Computed values

Formula  Space group  System  Functional  Cell volume per atom [Å3/atom]
orthorhombic ordered Zr0.5Ti0.5O2  Pmn2_1, No. 31  +3% [100] uniaxial strain  DFT-PBE  19.5